Simulation summary

crystal; space group; theory; result
CaPb3Te4; Cmmm, no. 65; hybrid DFT (HSE06); calculated lowest direct bandgap 1.34 eV
KMgP; P4/nmm, no. 129; HSE06+D3; "calculated lowest direct bandgap 2.96 eV; D_calc 2.25 g/cm³; ΔE vs. competing phases -193 meV/atom"